{"compound": "AlH(dmap) adsorbed on Al/Cu-terminated η2-CuAl(001) (axes b < c < a)", "system": "dmap: 1-dimethylamino-2-propoxide", "method": "RPBE//rev-vdW-DF2", "remark": "the same calculation in rev-vdW-DF2 missed its lab check", "E_form (ref. Al(s), CH4(g), H2O(g), NH3(g), H2(g)) [eV]": 4.02}
{"compound": "O2 as a molecular interstitial in an amorphous oxide with cation composition Ga:Zn = 5:1", "system": "relative to O2 gas with EF at the conduction band minimum, for a void-adjacent site whose q = 0 configuration is triplet O2 with neither O metal-bound", "method": "HISS", "remark": "a learned potential made the glass; not checked against measurements, and a related check on crystals missed; without dispersion; one site in one model", "E_form, charge state 0 [eV]": 1.05, "E_form, charge state -1 [eV]": -0.34, "E_form, charge state -2 [eV]": -1.65}
{"compound": "SiH3SiH2SiH2 adsorbed on Si-terminated PtSi(011) (axes b < a < c) precovered with 3.8 CH3 per nm²", "system": "1.58 nm² surface supercell", "method": "optB88-vdW//rev-vdW-DF2", "remark": "the same calculation in rev-vdW-DF2 missed its lab check on clean surfaces", "formation energy relative to SiH4(g) and H2(g) [eV]": -1.13, "shift in adsorption energy vs. the clean surface (positive if weaker) [eV]": -0.05}
{"compound": "CH3O on EtCp-precovered Rh(111) (1.9 EtCp/nm²)", "system": "1.57 nm² surface supercell", "method": "optB88-vdW//rev-vdW-DF2", "remark": "the same calculation in rev-vdW-DF2 missed its lab check on clean surfaces", "ΔEf (vs. CH4(g), H2O(g), H2(g)) [eV]": 0.89}
{"compound": "H interstitial near the interface of SiO2 on the (0001) and (000-1) faces of 4H-SiC, model 3", "system": "0.1 Å into the amorphous SiO2 from interface 2, the C face, (000-1), of 4H-SiC against SiO2, bonded to 1 C at charge +1, bonded to 1 Si at charge -1, Fermi level at the VBM of 4H-SiC, against H2 molecules", "method": "r2SCAN", "remark": "one site in one model; its depth differs with its charge; not checked against measurements", "E_form(q = -1) [eV]": 3.31}
{"compound": "COOH adsorbed on the Ru(10-15) surface with 1.8 preadsorbed Cp ligands per nm²", "system": "1.69 nm² surface supercell", "method": "RPBE//rev-vdW-DF2", "remark": "the same calculation in rev-vdW-DF2 missed its lab check on clean surfaces", "ΔEf (vs. H2O(g), CH4(g), H2(g)) [eV]": 1.57}
{"compound": "substitutional Al on an Ga site near the amorphous Al2O3/amorphous InGaZnO4 interface", "system": "2.2 Å into the amorphous InGaZnO4 from interface 1, at a site bonded to 5 O, Fermi level at the VBM of amorphous InGaZnO4, against fcc Al and α-Ga", "method": "HSE06", "remark": "one site in one model; a hybrid's energy for a metal is a doubtful reference; not checked against measurements", "E_form(q = 0) [eV]": -2.88}
{"compound": "interstitial oxygen near the interfaces of a HfO2/SiO2 bilayer dielectric on Si(110)", "system": "4.1 Å into the amorphous HfO2 from interface 3, the second interface of SiO2 with HfO2, bonded to 2 Hf + 1 O at charge 0, bonded to 3 Hf at charge -2, Fermi level at the VBM of Si, against O2 molecules", "method": "HISS", "remark": "one site in one model; the defect moves or rebonds away from this site; its depth differs with its charge; not checked against measurements", "E_form(q = -2) [eV]": -2.21}
{"compound": "CH2CH2I/Ir(111) with 3.1 acac nm⁻² preadsorbed", "system": "1.61 nm² cell, acac: acetylacetonate", "method": "optB88-vdW//rev-vdW-DF2", "remark": "the same calculation in rev-vdW-DF2 missed its lab check on clean surfaces; the layer rearranges into a higher form than its reference, and a lower one may exist; an adsorbed state may be short-lived; the layer has a lower arrangement that the search missed; the search may have missed a lower arrangement of the layer", "ΔEf (vs. CH4(g), HI(g), H2(g)) [eV]": 1.12}
{"compound": "atomic H adsorbed on Co/Si-terminated CoSi(100) precovered with 0.6 iPr-dad per nm²", "system": "1.56 nm² cell, iPr-dad: 1,4-diisopropyl-1,4-diazabutadiene", "method": "r2SCAN+rVV10//rev-vdW-DF2", "remark": "the same calculation in rev-vdW-DF2 missed its lab check on clean surfaces; the slab's lower magnetic state isn't used", "formation energy w.r.t. H2 gas [eV]": -0.45}
{"compound": "F at an interstitial site in low-density amorphous InGaZnO4, ρ = 5.53 g cm⁻³", "system": "mean over 3 sites with 1 In + 1 Ga around the defect's anion, Fermi level at the conduction band minimum, against ½F2", "method": "HSE06", "remark": "a learned potential made the glass; not checked against measurements", "E_form, charge state -1 [eV]": -3.32}
{"compound": "interstitial H near the SiO2/Si0.5Ge0.5(001) interface, with the Si0.5Ge0.5 strained to Si", "system": "0.9 Å into the amorphous SiO2 from interface 2, bonded to 1 O at charge +1, bonded to 1 Si at charge -1, Fermi level at the VBM of Si0.5Ge0.5, against H2 molecules", "method": "HISS", "remark": "one site in one model; not checked against measurements", "E_form(q = +1) [eV]": 0.90, "E_form(q = -1) [eV]": 1.99}
{"compound": "adsorbed Mo atom on the Si-terminated (110) surface of Mo3Si carrying 11.8 preadsorbed Si per nm²", "system": "1.35 nm² surface supercell", "method": "rev-vdW-DF2", "remark": "this method missed its lab check on clean surfaces; the surface itself rearranges", "E_form relative to bulk Mo [eV]": 0.24, "shift in adsorption energy vs. the clean surface (positive if weaker) [eV]": -0.95}
{"compound": "Al on Si's site near the interface of SiO2 on Si0.75Ge0.25(001) strained to Si", "system": "1.3 Å into the amorphous SiO2 from interface 1, at a site bonded to 4 O, Fermi level at the VBM of Si0.75Ge0.25, against fcc Al and Si", "method": "HISS", "remark": "one site in one model; a hybrid's energy for a metal is a doubtful reference; not checked against measurements", "E_form(q = -1) [eV]": 0.22}
{"compound": "interstitial H near the Al2O3/In-terminated InAs(001) interface", "system": "0.9 Å into the amorphous Al2O3 from interface 2, the lower cation-terminated (001) face of InAs against Al2O3, bonded to 1 O at charge +1, bonded to 1 Al at charge -1, Fermi level at the VBM of InAs, against H2 molecules", "method": "r2SCAN", "remark": "one site in one model; includes a wider rearrangement of the stack; not converged with the cell's size; not checked against measurements", "E_form(q = +1) [eV]": -1.04}
{"compound": "SiFI2/MoSi2(110) (tetragonal phase, Mo/Si-terminated)", "method": "optB88-vdW//rev-vdW-DF2", "remark": "the same calculation in rev-vdW-DF2 missed its lab check", "E_f (vs. HF(g), SiH4(g), HI(g), H2(g)) [eV]": -5.25}